[r2SCAN] ullmannite-type IrSbSe [P213]: density = 10.80 g/cm³, energy above competing phases = -120 meV/atom, cohesive energy = 4.61 eV/atom [experimental value: density 11.04 g/cm³ (pyrite type, 298 K, ordered, X-ray density)]
[r2SCAN] rhombohedral HfLu2MgO6 [R3]: density = 8.65 g/cm³, cohesive energy = 6.98 eV/atom
[PBE] rhombohedral Ca2Co15Ni2 [R-3m]: density = 7.36 g/cm³, energy above competing phases = 62 meV/atom, cohesive energy = 4.63 eV/atom, states at Fermi level = 1.04 per eV per atom
[r²SCAN+U] monoclinic Br2FeI4Zr [C2/m]: density = 3.83 g/cm³, energy above competing phases = 55 meV/atom
[r²SCAN+U] NiF3 [P212121]: density = 4.70 g/cm³, energy above competing phases = 45 meV/atom
[r2SCAN] trigonal Ga4Ir5Li9 [P-3m1]: density = 9.21 g/cm³, energy above competing phases = 50 meV/atom, cohesive energy = 3.77 eV/atom, states at Fermi level = 0.25 per eV per atom
[PBE] fluorite-type PtSn2: density = 10.21 g/cm³, energy above competing phases = -21 meV/atom, cohesive energy = 4.40 eV/atom, states at Fermi level = 0.35 per eV per atom
[r2SCAN] monoclinic CuF6Mn2 [C2/m]: density = 4.37 g/cm³, energy above competing phases = 54 meV/atom, cohesive energy = 4.23 eV/atom